Formula  Symmetry  Functional  Sizes of spin moments (with spin-orbit coupling, Cr) [μB]  Net spin moment (with spin-orbit coupling) [μB per formula unit]
K₃Cr₂HfSe₆  C2/m  r²SCAN+rVV10  3.32  7.00